Simulation summary

- the gas-phase reaction HfCp2Cl2 + Si(OH)(CH3)(OSiH3)2 → Hf(OSi(CH3)(OSiH3)2)CpCl2 + CpH, second reactant: a molecular model of a silanol beside a methyl; surface modeled: a low-k organosilicate: ωB97M-V//ωB97X-D3(BJ) Eckart-barrier tunneling enhancement factor at the highest saddle point at 100 °C 2.9, Eckart-barrier tunneling enhancement factor at the highest saddle point at 200 °C 1.9, Eckart-barrier tunneling enhancement factor at the highest saddle point at 300 °C 1.5, Eckart-barrier tunneling enhancement factor at the highest saddle point at 400 °C 1.4
- RhCl(CO)$_{2}$ + N$_{2}$O → RhOCl(CO)$_{2}$ + N$_{2}$ (O transfer, gas phase): ωB97M-V//ωB97X-D3(BJ) Eckart κ(T) at T = 100 °C for the highest TS of the reaction on the singlet surface 2.5, Eckart κ(T) at T = 200 °C for the highest TS of the reaction on the singlet surface 1.7, Eckart κ(T) at T = 300 °C for the highest TS of the reaction on the singlet surface 1.4, Eckart κ(T) at T = 400 °C for the highest TS of the reaction on the singlet surface 1.3
- gas-phase ligand exchange Ir(EtCp)(chd) + Al(CH3)3 → Ir(CH3)(chd) + Al(EtCp)(CH3)2, chd: 1,3-cyclohexadiene: ωB97M-V//ωB97X-D3(BJ) Eckart-barrier tunneling enhancement factor at the highest saddle point at 100 °C 1, Eckart-barrier tunneling enhancement factor at the highest saddle point at 200 °C 1, Eckart-barrier tunneling enhancement factor at the highest saddle point at 300 °C 1, Eckart-barrier tunneling enhancement factor at the highest saddle point at 400 °C 1
- homogeneous gas reaction in which MoCl$_{5}$ and SiH$_{2}$Cl$_{2}$ swap ligands to yield MoHCl$_{4}$ and SiHCl$_{3}$: ωB97M-V//ωB97X-D3(BJ) (ωB97X-V for some structures) Eckart-barrier tunneling enhancement factor at the highest saddle point at 100 °C 1, Eckart-barrier tunneling enhancement factor at the highest saddle point at 200 °C 1, Eckart-barrier tunneling enhancement factor at the highest saddle point at 300 °C 1, Eckart-barrier tunneling enhancement factor at the highest saddle point at 400 °C 1
- the gas-phase protolysis RuCp2 + HCl → RuCpCl + CpH: ωB97M-V//ωB97X-D3(BJ) Eckart-barrier tunneling enhancement factor at the highest saddle point at 100 °C 1, Eckart-barrier tunneling enhancement factor at the highest saddle point at 200 °C 1, Eckart-barrier tunneling enhancement factor at the highest saddle point at 300 °C 1, Eckart-barrier tunneling enhancement factor at the highest saddle point at 400 °C 1
- abstraction reaction AlF$_{3}$ + SiCl$_{3}$ → AlF$_{2}$ + SiCl$_{3}$F in the gas phase: ωB97M-V//ωB97X-D3(BJ) Eckart-barrier tunneling enhancement factor at the highest saddle point at 100 °C 1, Eckart-barrier tunneling enhancement factor at the highest saddle point at 200 °C 1, Eckart-barrier tunneling enhancement factor at the highest saddle point at 300 °C 1, Eckart-barrier tunneling enhancement factor at the highest saddle point at 400 °C 1
- abstraction reaction ZrCl$_{4}$ + SiH$_{3}$ → ZrCl$_{3}$ + SiH$_{3}$Cl in the gas phase: ωB97M-V//ωB97X-D3(BJ) Eckart-barrier tunneling enhancement factor at the highest saddle point at 100 °C 1, Eckart-barrier tunneling enhancement factor at the highest saddle point at 200 °C 1, Eckart-barrier tunneling enhancement factor at the highest saddle point at 300 °C 1, Eckart-barrier tunneling enhancement factor at the highest saddle point at 400 °C 1
- gas-phase formation of Zn(C$_{2}$H$_{5}$)(SiH$_{3}$) and SiH$_{3}$CH$_{2}$CH$_{3}$ from Zn(C$_{2}$H$_{5}$)$_{2}$ and Si$_{2}$H$_{6}$ by silylation: ωB97M-V//ωB97X-D3(BJ) Eckart-barrier tunneling enhancement factor at the highest saddle point at 100 °C 1, Eckart-barrier tunneling enhancement factor at the highest saddle point at 200 °C 1, Eckart-barrier tunneling enhancement factor at the highest saddle point at 300 °C 1, Eckart-barrier tunneling enhancement factor at the highest saddle point at 400 °C 1
- bimolecular gas-phase exchange Ni(CH2CHCH2)2 + AlCl3 → Ni(CH2CHCH2)Cl + Al(CH2CHCH2)Cl2: ωB97M-V//ωB97X-D3(BJ) Eckart-barrier tunneling enhancement factor at the highest saddle point at 100 °C 1, Eckart-barrier tunneling enhancement factor at the highest saddle point at 200 °C 1, Eckart-barrier tunneling enhancement factor at the highest saddle point at 300 °C 1, Eckart-barrier tunneling enhancement factor at the highest saddle point at 400 °C 1
- gas-phase ligand exchange Ir(EtCp)(chd) + AlH3 → IrH(chd) + AlH2(EtCp), chd: 1,3-cyclohexadiene: ωB97M-V//ωB97X-D3(BJ) Eckart-barrier tunneling enhancement factor at the highest saddle point at 100 °C 1, Eckart-barrier tunneling enhancement factor at the highest saddle point at 200 °C 1, Eckart-barrier tunneling enhancement factor at the highest saddle point at 300 °C 1, Eckart-barrier tunneling enhancement factor at the highest saddle point at 400 °C 1
- the gas-phase reaction Ru(C2H5)Cp(CO) + SiH(OSiH3)3 → RuH(Si(OSiH3)3)(C2H5)Cp(CO), second reactant: a molecular model of a hydride; surface modeled: silica: ωB97M-V//ωB97X-D3(BJ) Eckart-barrier tunneling enhancement factor at the highest saddle point at 100 °C 1, Eckart-barrier tunneling enhancement factor at the highest saddle point at 200 °C 1, Eckart-barrier tunneling enhancement factor at the highest saddle point at 300 °C 1, Eckart-barrier tunneling enhancement factor at the highest saddle point at 400 °C 1
- protonolysis reaction TiBr$_{4}$ + CH$_{3}$CH(CH$_{3}$)OH → Ti(CH$_{3}$CH(CH$_{3}$)O)Br$_{3}$ + HBr in the gas phase: ωB97M-V//ωB97X-D3(BJ) Eckart-barrier tunneling enhancement factor at the highest saddle point at 100 °C 1.5, Eckart-barrier tunneling enhancement factor at the highest saddle point at 200 °C 1.3, Eckart-barrier tunneling enhancement factor at the highest saddle point at 300 °C 1.2, Eckart-barrier tunneling enhancement factor at the highest saddle point at 400 °C 1.2
- gas-phase ligand exchange Ir(C2H4)2Cp + AlCl3 → Ir(C2H4)2Cl + AlCpCl2: ωB97M-V//ωB97X-D3(BJ) Eckart-barrier tunneling enhancement factor at the highest saddle point at 100 °C 1, Eckart-barrier tunneling enhancement factor at the highest saddle point at 200 °C 1, Eckart-barrier tunneling enhancement factor at the highest saddle point at 300 °C 1, Eckart-barrier tunneling enhancement factor at the highest saddle point at 400 °C 1
- gas-phase reaction HfCpCl3 + SiF(OH)(OSiH3)2 → Hf(OSiF(OSiH3)2)CpCl2 + HCl, second reactant: a molecular model of a silanol beside a fluoride; surface modeled: silica: ωB97M-V//ωB97X-D3(BJ) Eckart-barrier tunneling enhancement factor at the highest saddle point at 100 °C 1, Eckart-barrier tunneling enhancement factor at the highest saddle point at 200 °C 1, Eckart-barrier tunneling enhancement factor at the highest saddle point at 300 °C 1, Eckart-barrier tunneling enhancement factor at the highest saddle point at 400 °C 1
- gas-phase reaction HfCpCl3 + Si(OH)(OSiH3)3 → HfCp(OH)Cl2 + SiCl(OSiH3)3, second reactant: a molecular model of a lone silanol; surface modeled: silica: ωB97M-V//ωB97X-D3(BJ) (remark: another of the model's groups binds in the highest saddle, which may lie too low) Eckart-barrier tunneling enhancement factor at the highest saddle point at 100 °C 1, Eckart-barrier tunneling enhancement factor at the highest saddle point at 200 °C 1, Eckart-barrier tunneling enhancement factor at the highest saddle point at 300 °C 1, Eckart-barrier tunneling enhancement factor at the highest saddle point at 400 °C 1
- gas-phase reaction Ru(EtCp)2 + C6H5OH → Ru(OC6H5)(EtCp) + EtCpH, second reactant: a molecular model of a phenolic hydroxyl; surface modeled: an oxidised carbon mask, or a resist; EtCpH: 1-ethylcyclopentadiene: ωB97M-V//ωB97X-D3(BJ) Eckart-barrier tunneling enhancement factor at the highest saddle point at 100 °C 1, Eckart-barrier tunneling enhancement factor at the highest saddle point at 200 °C 1, Eckart-barrier tunneling enhancement factor at the highest saddle point at 300 °C 1, Eckart-barrier tunneling enhancement factor at the highest saddle point at 400 °C 1
- gas-phase abstraction Ta((CH3)3CN)(N(CH3)2)3 + H → Ta((CH3)3CN)(CH3NCH2)(N(CH3)2)2 + H2: ωB97M-V//ωB97X-D3(BJ) Eckart-barrier tunneling enhancement factor at the highest saddle point at 100 °C 2.3, Eckart-barrier tunneling enhancement factor at the highest saddle point at 200 °C 1.7, Eckart-barrier tunneling enhancement factor at the highest saddle point at 300 °C 1.4, Eckart-barrier tunneling enhancement factor at the highest saddle point at 400 °C 1.3
- abstraction reaction In(CH$_{3}$)$_{3}$ + CH$_{3}$ → In(CH$_{2}$)(CH$_{3}$)$_{2}$ + CH$_{4}$ in the gas phase: ωB97M-V//ωB97X-D3(BJ) Eckart-barrier tunneling enhancement factor at the highest saddle point at 100 °C 11, Eckart-barrier tunneling enhancement factor at the highest saddle point at 200 °C 4, Eckart-barrier tunneling enhancement factor at the highest saddle point at 300 °C 2.5, Eckart-barrier tunneling enhancement factor at the highest saddle point at 400 °C 1.9
- gas-phase reaction Hf(MeCp)2(CH3)2 + HOSiH2OSiH2OH → Hf(OSiH2OSiH2OH)(MeCp)2(CH3) + CH4, second reactant: a molecular model of a pair of neighbouring silanols; surface modeled: silica: ωB97M-V//ωB97X-D3(BJ) Eckart-barrier tunneling enhancement factor at the highest saddle point at 100 °C 0.96, Eckart-barrier tunneling enhancement factor at the highest saddle point at 200 °C 0.96, Eckart-barrier tunneling enhancement factor at the highest saddle point at 300 °C 0.96, Eckart-barrier tunneling enhancement factor at the highest saddle point at 400 °C 0.96
- the gas-phase reaction CoCp(CO) + SiH3NHSiH3 → CoH(N(SiH3)2)Cp(CO), second reactant: a molecular model of an imide bridge; surface modeled: silicon nitride: ωB97M-V//ωB97X-D3(BJ) Eckart κ(T) at T = 100 °C for the highest TS of the reaction on the singlet surface 2.3, Eckart κ(T) at T = 200 °C for the highest TS of the reaction on the singlet surface 1.6, Eckart κ(T) at T = 300 °C for the highest TS of the reaction on the singlet surface 1.4, Eckart κ(T) at T = 400 °C for the highest TS of the reaction on the singlet surface 1.3
- insertion reaction SiH$_{2}$I$_{2}$ + SiCl$_{2}$ → SiHCl$_{2}$SiHI$_{2}$ in the gas phase: ωB97M-V//ωB97X-D3(BJ) Eckart-barrier tunneling enhancement factor at the highest saddle point at 100 °C 1, Eckart-barrier tunneling enhancement factor at the highest saddle point at 200 °C 1, Eckart-barrier tunneling enhancement factor at the highest saddle point at 300 °C 1, Eckart-barrier tunneling enhancement factor at the highest saddle point at 400 °C 1
- gas-phase formation of Nb(HCOO)Br$_{4}$ and HBr from NbBr$_{5}$ and HCOOH by protonolysis: ωB97M-V//ωB97X-D3(BJ) Eckart-barrier tunneling enhancement factor at the highest saddle point at 100 °C 1, Eckart-barrier tunneling enhancement factor at the highest saddle point at 200 °C 1, Eckart-barrier tunneling enhancement factor at the highest saddle point at 300 °C 1, Eckart-barrier tunneling enhancement factor at the highest saddle point at 400 °C 1
- bimolecular oxidative-addition reaction between Co(CH$_{2}$CHCH$_{2}$)(CO)$_{2}$(g) and H$_{2}$O(g) producing CoH(CH$_{2}$CHCH$_{2}$)(OH)(CO)$_{2}$(g): ωB97M-V//ωB97X-D3(BJ) Eckart-barrier tunneling enhancement factor at the highest saddle point at 100 °C 2, Eckart-barrier tunneling enhancement factor at the highest saddle point at 200 °C 1.5, Eckart-barrier tunneling enhancement factor at the highest saddle point at 300 °C 1.3, Eckart-barrier tunneling enhancement factor at the highest saddle point at 400 °C 1.2
- gas-phase reaction HfCl4 + Si(OH)(OSiH3)3 → Hf(OH)Cl3 + SiCl(OSiH3)3, second reactant: a molecular model of a lone silanol; surface modeled: silica: ωB97M-V//ωB97X-D3(BJ) (remark: another of the model's groups binds in the highest saddle, which may lie too low) Eckart-barrier tunneling enhancement factor at the highest saddle point at 100 °C 1, Eckart-barrier tunneling enhancement factor at the highest saddle point at 200 °C 1, Eckart-barrier tunneling enhancement factor at the highest saddle point at 300 °C 1, Eckart-barrier tunneling enhancement factor at the highest saddle point at 400 °C 1